First-principles data

compound	space group	system	functional	total spin population on the B atoms [electrons]	total spin population on the C atoms [electrons]	total spin population on the Mg atoms [electrons]	total spin population on the N atoms [electrons]
boron nitride	F4̄3m	defect pair of a Mg-on-B substitution and a C-on-B substitution, charge state +1, total spin 1/2, point group approx. Cs	HSE06	-0.01	0.00	0.03	0.99